First-principles data

Formula  Space group  Functional  ρ$_{calc}$ [g/cm³]  Energy above the convex hull of competing phases [meV atom⁻¹]  E$_{coh}$ [eV/atom]
Ir1 O6 Y1 Zr1  P321  r²SCAN  6.81  92  6.35